Computed values

bare Rh(111) slab, surface Rh atom (bonded to 9 Rh, and to Nb of the adsorbate; 0.1 Å below the adsorbate-free surface's top heavy atom) beside intact adsorbed NbCl5, adsorbate coverage of 1.01 per nm² by r²SCAN+rVV10 (remark: at best metastable, as a reacted form is lower) -> shortest bond length Rh-Rh 2.61 Å, longest bond length Rh-Rh 2.74 Å, bond length Rh-Nb (to the adsorbate) 2.41 Å